According to r²SCAN, Si on Ga's site next to a vacancy of Ga in β-Ga2O3 (space group C2/m) (charge -2, at a 4-fold site of Ga, Ci but nearly C2h symmetry) has an average distance between the defect Si atom and 2 neighboring O atoms of 1.750 Å and a total spin magnetic moment of 0 μ_B.